{"compound": "BBO (BaB2O4)", "space_group": "R-3, No. 148", "method": "r²SCAN", "elastic shear modulus [GPa]": 17, "Young's modulus E [GPa]": 46, "lab value": "BaB2O4 (β, R3): shear modulus = 11 GPa; BaB2O4 (phase not stated): Young's modulus = 30 GPa"}